SrSnN2 (space group I-42d) by PBEsol+D3(BJ)-ATM -> electron effective mass 0.23 electron masses
Zn₃HgCd₂O₆ (space group P3m1, #156) by HSE06 -> electron effective mass 0.16 electron masses
Mg₃CaH₄As₄ (space group P2, #3) by PBEsol -> electron effective mass 0.18 electron masses
Al₂Sr₃S₆ (space group I4/mmm, #139) by r2SCAN (remark: doubtful: the gap is so narrow that the bands may be inverted) -> electron effective mass 0.42 electron masses